We ran r2SCAN + transition-state theory with a kT/h prefactor on threefold-coordinated Si atom bonded to two Si and one O, close to the HfO2/Si(001) interface (0.6 Å into the Si from interface 2, the lower (001) face of Si against HfO2, total charge +1, reaction: Si-H + H in a bond of the channel → bare Si + H2) (remark: one path at one site in one model; the same calculation in HSE06 missed its lab check) and found that its log10 of the zero-point-corrected forward rate per second (at 125 °C) is 0.7, its log10 of the zero-point-corrected forward rate per second (at 400 °C) is 5.9, its log10 of the zero-point-corrected reverse rate per second (at 125 °C) is 4.6 and its log10 of the zero-point-corrected reverse rate per second (at 400 °C) is 8.3.

When Si• with Ge, O and Si back bonds near the interface of HfO2/SiO2 on Si0.75Ge0.25(001) coherently strained to Si (0.6 Å into the Si0.75Ge0.25 from interface 1, the upper (001) face of Si0.75Ge0.25 against SiO2, total charge 0, reaction: Si-H + HF → Si-F + H2) is calculated with HISS + transition-state theory with a kT/h prefactor (remark: one path at one site in one model; more than one step, with one saddle converged; not checked against measurements), the log10 of the zero-point-corrected forward rate per second (at 125 °C) is 3.2, the log10 of the zero-point-corrected forward rate per second (at 400 °C) is 7.4, the log10 of the zero-point-corrected reverse rate per second (at 125 °C) is -19.0 and the log10 of the zero-point-corrected reverse rate per second (at 400 °C) is -5.7.

When a Ga dangling bond back-bonded to three As atoms near the HfO2/GaAs(110) interface (1.0 Å into the GaAs from interface 2, the lower (110) face of GaAs against HfO2, total charge 0, reaction: Ga• + H2 → Ga-H + H) is calculated with RPBE + transition-state theory with a kT/h prefactor (remark: one path at one site in one model; the released atom ends up bonded, not free; not checked against measurements), the log10 of the zero-point-corrected forward rate per second (at 125 °C) is 7.9, the log10 of the zero-point-corrected forward rate per second (at 400 °C) is 10.2, the log10 of the zero-point-corrected reverse rate per second (at 125 °C) is 10.8 and the log10 of the zero-point-corrected reverse rate per second (at 400 °C) is 11.9.

We ran HISS + transition-state theory with a kT/h prefactor on regular network Ga-O bond near the interface of a-InGaZnO4 with an a-Al2O3 overlayer (2.3 Å into the amorphous InGaZnO4 from interface 1, total charge 0, reaction: among the atoms of Ga-O + H2, a step that breaks Ga-O, In-O, In-O, In-O, Zn-O, Zn-O, Zn-O, O-Al and H-H and forms In-O, In-O, Zn-O, Zn-H, Zn-O, O-H and O-Al) (remark: one path at one site in one model; a more direct path may be much lower; may include a change elsewhere in the stack; not checked against measurements) and found that its log10 of the zero-point-corrected forward rate per second (at 125 °C) is 0.6, its log10 of the zero-point-corrected forward rate per second (at 400 °C) is 5.8, its log10 of the zero-point-corrected reverse rate per second (at 125 °C) is 6.2 and its log10 of the zero-point-corrected reverse rate per second (at 400 °C) is 9.2.

When a Si dangling bond (backed by three Si) near the interface of SiO2 on Si(001) (0.7 Å into the Si from interface 2, total charge 0, reaction: Si-H → bare Si + H on a nearby anion) is calculated with HSE06 + transition-state theory with a kT/h prefactor (remark: one path at one site in one model; this method missed its lab check), the log10 of the zero-point-corrected forward rate per second (at 125 °C) is -17.1 and the log10 of the zero-point-corrected forward rate per second (at 400 °C) is -4.6.

When an O vacancy near the interface of SiO2 on the polar faces of 4H-SiC (5.2 Å into the amorphous SiO2 from interface 1, the Si face, (0001), of 4H-SiC against SiO2, total charge 0, reaction: Si-Si + HF → Si-F + H-Si) is calculated with HISS + transition-state theory with a kT/h prefactor (remark: one path at one site in one model; not checked against measurements), the log10 of the zero-point-corrected forward rate per second (at 125 °C) is -6.0, the log10 of the zero-point-corrected forward rate per second (at 400 °C) is 1.9, the log10 of the zero-point-corrected reverse rate per second (at 125 °C) is -40.0 and the log10 of the zero-point-corrected reverse rate per second (at 400 °C) is -18.2.

When near-interface oxygen vacancy in a-HfO2/a-Al2O3 (0.9 Å into the amorphous HfO2 from interface 1, total charge 0, reaction: among the atoms of the O vacancy + H2, a step that breaks Hf-H, Hf-H and Al-H and forms Hf-H, Hf-H and Al-H) is calculated with HISS + transition-state theory with a kT/h prefactor (remark: one path at one site in one model; a more direct path may be much lower; not checked against measurements), the log10 of the zero-point-corrected forward rate per second (at 125 °C) is -11.3, the log10 of the zero-point-corrected forward rate per second (at 400 °C) is -1.2, the log10 of the zero-point-corrected reverse rate per second (at 125 °C) is -11.3 and the log10 of the zero-point-corrected reverse rate per second (at 400 °C) is -1.2.

When an Ga3≡N• dangling bond near the Al2O3/GaN(0001) interface (1.1 Å into the GaN from interface 2, the N face, (000-1), of GaN against Al2O3, total charge 0, reaction: N-H → bare N + H on a nearby anion) is calculated with HSE06 + transition-state theory with a kT/h prefactor (remark: one path at one site in one model; not checked against measurements), the log10 of the zero-point-corrected forward rate per second (at 125 °C) is -13.2 and the log10 of the zero-point-corrected forward rate per second (at 400 °C) is -2.3.

We ran HSE06 + transition-state theory with a kT/h prefactor on a twofold-coordinated N with a dangling bond (bonded to two Si) near the Si4O5N2/Si(001) interface (4.6 Å into the amorphous Si4O5N2 from interface 2, total charge 0, reaction: N-H → bare N + H on a nearby anion) (remark: one path at one site in one model; not checked against measurements) and found that its log10 of the zero-point-corrected forward rate per second (at 125 °C) is -20.1, its log10 of the zero-point-corrected forward rate per second (at 400 °C) is -6.4, its log10 of the zero-point-corrected reverse rate per second (at 125 °C) is 7.8 and its log10 of the zero-point-corrected reverse rate per second (at 400 °C) is 10.1.

When regular network O atom close to the interface of amorphous HfO2 on amorphous InGa3Zn2O8 (5.8 Å into the amorphous HfO2 from interface 1, total charge +1, reaction: O-H → H on another O, sought towards the channel's middle) is calculated with HISS + transition-state theory with a kT/h prefactor (remark: one path at one site in one model; an end point may not be fully relaxed; the reactants have a lower arrangement; not checked against measurements), the log10 of the zero-point-corrected forward rate per second (at 125 °C) is 10.3 and the log10 of the zero-point-corrected forward rate per second (at 400 °C) is 11.6.

We ran HSE06 + transition-state theory with a kT/h prefactor on an As dangling bond (backed by two Ga and one As) near the interface of Al2O3 on As-terminated GaAs(001) (1.6 Å into the GaAs from interface 2, the lower As-terminated (001) face of GaAs against Al2O3, total charge 0, reaction: As-H → bare As + H in a nearby bond) (remark: one path at one site in one model; a route with other bond changes is lower; the bonds that change differ from those named; not checked against measurements) and found that its log10 of the zero-point-corrected forward rate per second (at 125 °C) is -1.8, its log10 of the zero-point-corrected forward rate per second (at 400 °C) is 4.5, its log10 of the zero-point-corrected reverse rate per second (at 125 °C) is -7.5 and its log10 of the zero-point-corrected reverse rate per second (at 400 °C) is 1.1.

When a near-interface Si dangling bond with two Si and one Ge back-bonds in the HfO2/SiO2/Si-strained Si0.5Ge0.5(001) stack (0.5 Å into the Si0.5Ge0.5 from interface 1, the upper (001) face of Si0.5Ge0.5 against SiO2, total charge 0, reaction: Si• + H2 → Si-H + H) is calculated with r2SCAN + transition-state theory with a kT/h prefactor (remark: one path at one site in one model; the bonds that change differ from those named; the released atom ends up bonded, not free; the same calculation in HSE06 missed its lab check), the log10 of the zero-point-corrected forward rate per second (at 125 °C) is -3.6, the log10 of the zero-point-corrected forward rate per second (at 400 °C) is 3.4, the log10 of the zero-point-corrected reverse rate per second (at 125 °C) is -0.8 and the log10 of the zero-point-corrected reverse rate per second (at 400 °C) is 5.1.

We ran r2SCAN + transition-state theory with a kT/h prefactor on a regular Si-Si bond near the interface of SiO2 on relaxed Si0.25Ge0.75(001) (0.7 Å into the Si0.25Ge0.75 from interface 2, total charge 0, reaction: Si-Si + H2 → Si-H + H-Si) (remark: one path at one site in one model; a route with other bond changes is lower; not checked against measurements) and found that its log10 of the zero-point-corrected forward rate per second (at 125 °C) is -6.0, its log10 of the zero-point-corrected forward rate per second (at 400 °C) is 2.0, its log10 of the zero-point-corrected reverse rate per second (at 125 °C) is -10.8 and its log10 of the zero-point-corrected reverse rate per second (at 400 °C) is -0.9.

When a regular As-As bond near the Al2O3/As-terminated In0.5Ga0.5As(001) interface (1.2 Å into the In0.5Ga0.5As from interface 1, the upper As-terminated (001) face of In0.5Ga0.5As against Al2O3, total charge 0, reaction: among the atoms of As-As + H2O, a step that breaks As-Al and O-H and forms As-H) is calculated with HSE06 + transition-state theory with a kT/h prefactor (remark: one path at one site in one model; a more direct path may be much lower; not checked against measurements), the log10 of the zero-point-corrected forward rate per second (at 125 °C) is 8.7, the log10 of the zero-point-corrected forward rate per second (at 400 °C) is 10.7, the log10 of the zero-point-corrected reverse rate per second (at 125 °C) is 1.7 and the log10 of the zero-point-corrected reverse rate per second (at 400 °C) is 6.5.

When regular network Al-O bond near the interface of a-In3GaZn2O8 with an a-Al2O3 overlayer (0.0 Å into the amorphous Al2O3 from interface 1, total charge 0, reaction: among the atoms of Al-O + H2, a step that breaks In-O, In-O, Zn-O, O-Al, O-Al, Al-O and H-H and forms Ga-H, Ga-O, In-H, Zn-O, Zn-O, O-Al, O-H and Al-O) is calculated with RPBE + transition-state theory with a kT/h prefactor (remark: one path at one site in one model; a more direct path may be much lower; may include a change elsewhere in the stack; not checked against measurements), the log10 of the zero-point-corrected forward rate per second (at 125 °C) is -18.4, the log10 of the zero-point-corrected forward rate per second (at 400 °C) is -5.4, the log10 of the zero-point-corrected reverse rate per second (at 125 °C) is -15.4 and the log10 of the zero-point-corrected reverse rate per second (at 400 °C) is -3.6.

When a near-interfacial N-centered dangling bond in Al2O3-on-Al0.25Ga0.75N(0001) (back-bond atoms: 2 Ga, 1 Al) (1.1 Å into the Al0.25Ga0.75N from interface 2, the N face, (000-1), of Al0.25Ga0.75N against Al2O3, total charge +1, reaction: among the atoms of N-H + H on an anion, a step that breaks N-H and O-H and forms N-H and O-H) is calculated with HSE06 + transition-state theory with a kT/h prefactor (remark: one path at one site in one model; a more direct path may be much lower; more than one step, with one saddle converged; not checked against measurements), the log10 of the zero-point-corrected forward rate per second (at 125 °C) is 5.0, the log10 of the zero-point-corrected forward rate per second (at 400 °C) is 8.5, the log10 of the zero-point-corrected reverse rate per second (at 125 °C) is 5.0 and the log10 of the zero-point-corrected reverse rate per second (at 400 °C) is 8.5.

When a regular Si-O bond near the interface of amorphous SiO2 on amorphous InGaZnO4 (model 2) (2.1 Å into the amorphous SiO2 from interface 1, total charge 0, reaction: Si-O + H2 → Si-H + H-O) is calculated with r2SCAN + transition-state theory with a kT/h prefactor (remark: one path at one site in one model; may include a change elsewhere in the stack; the reactants have a lower arrangement; not checked against measurements), the log10 of the zero-point-corrected forward rate per second (at 125 °C) is -19.6 and the log10 of the zero-point-corrected forward rate per second (at 400 °C) is -6.1.

When regular network In-O bond near the interface of a-InGaZn4O7 with an a-Al2O3 overlayer (2.0 Å into the amorphous InGaZn4O7 from interface 2, total charge 0, reaction: among the atoms of In-O + HF, a step that breaks In-O, Zn-F, Zn-O, Zn-O, O-H and Al-O and forms In-F, Zn-O, Zn-O, Zn-F, O-Al, Al-O and O-H) is calculated with r2SCAN + transition-state theory with a kT/h prefactor (remark: one path at one site in one model; a more direct path may be much lower; not checked against measurements), the log10 of the zero-point-corrected forward rate per second (at 125 °C) is 8.0, the log10 of the zero-point-corrected forward rate per second (at 400 °C) is 10.2, the log10 of the zero-point-corrected reverse rate per second (at 125 °C) is 1.4 and the log10 of the zero-point-corrected reverse rate per second (at 400 °C) is 6.3.

When a Si dangling bond back-bonded to three Si atoms near the Al2O3/Si(001) interface (0.9 Å into the Si from interface 1, the upper (001) face of Si against Al2O3, total charge 0, reaction: Si• + NH3 → Si-NH2 + H) is calculated with r2SCAN + transition-state theory with a kT/h prefactor (remark: one path at one site in one model; the bonds that change differ from those named; the released atom ends up bonded, not free; not checked against measurements), the log10 of the zero-point-corrected forward rate per second (at 125 °C) is -6.0 and the log10 of the zero-point-corrected forward rate per second (at 400 °C) is 2.0.

When regular network Hf-O bond near the interface of a-SiO2 with an a-HfO2 overlayer (2.1 Å into the amorphous HfO2 from interface 1, total charge 0, reaction: among the atoms of Hf-O + NH3, a step that breaks Hf-O, Hf-O, Hf-O, Hf-O, Hf-O, Hf-O, Hf-O and N-H and forms Hf-O, Hf-N, Hf-O and O-H) is calculated with r2SCAN + transition-state theory with a kT/h prefactor (remark: one path at one site in one model; a more direct path may be much lower; an end point may not be fully relaxed; more than one step, with one saddle converged; not checked against measurements), the log10 of the zero-point-corrected forward rate per second (at 125 °C) is -18.9 and the log10 of the zero-point-corrected forward rate per second (at 400 °C) is -5.7.

We ran HSE06 + transition-state theory with a kT/h prefactor on near-interface oxygen vacancy in a-ZrO2/a-Al2O3 (0.6 Å into the amorphous ZrO2 from interface 1, total charge +1, reaction: H in the O vacancy → the vacancy + H on a nearby anion) (remark: one path at one site in one model; not checked against measurements) and found that its log10 of the zero-point-corrected forward rate per second (at 125 °C) is -19.3, its log10 of the zero-point-corrected forward rate per second (at 400 °C) is -5.9, its log10 of the zero-point-corrected reverse rate per second (at 125 °C) is 7.4 and its log10 of the zero-point-corrected reverse rate per second (at 400 °C) is 9.9.

When a Si dangling bond (backed by three Si, a centre of the Pb family) near the interface of Si2N2O on Si(001) (0.8 Å into the Si from interface 1, total charge 0, reaction: Si-H + H′2 → Si-H′ + HH′) is calculated with HISS + transition-state theory with a kT/h prefactor (remark: one path at one site in one model; the same calculation in HSE06 missed its lab check), the log10 of the zero-point-corrected forward rate per second (at 125 °C) is -19.5, the log10 of the zero-point-corrected forward rate per second (at 400 °C) is -6.0, the log10 of the zero-point-corrected reverse rate per second (at 125 °C) is -21.1 and the log10 of the zero-point-corrected reverse rate per second (at 400 °C) is -7.0.

When regular network O atom close to the interface of amorphous HfO2 on amorphous InGaZn4O7 (4.0 Å into the amorphous InGaZn4O7 from interface 1, total charge +1, reaction: O-H → H on another O, sought towards the channel's middle) is calculated with HISS + transition-state theory with a kT/h prefactor (remark: one path at one site in one model; may include a change elsewhere in the stack; not checked against measurements), the log10 of the zero-point-corrected forward rate per second (at 125 °C) is 2.1, the log10 of the zero-point-corrected forward rate per second (at 400 °C) is 6.7, the log10 of the zero-point-corrected reverse rate per second (at 125 °C) is -1.8 and the log10 of the zero-point-corrected reverse rate per second (at 400 °C) is 4.4.

We ran HISS + transition-state theory with a kT/h prefactor on N-vacancy defect near the interface between Si3N4 and Si(001) (2.1 Å into the amorphous Si3N4 from interface 1, total charge +1, reaction: among the atoms of the N vacancy + H2, a step that breaks Si-Si and H-H and forms Si-H and Si-H) (remark: one path at one site in one model; a more direct path may be much lower; not checked against measurements) and found that its log10 of the zero-point-corrected forward rate per second (at 125 °C) is -1.7, its log10 of the zero-point-corrected forward rate per second (at 400 °C) is 4.5, its log10 of the zero-point-corrected reverse rate per second (at 125 °C) is -19.0 and its log10 of the zero-point-corrected reverse rate per second (at 400 °C) is -5.8.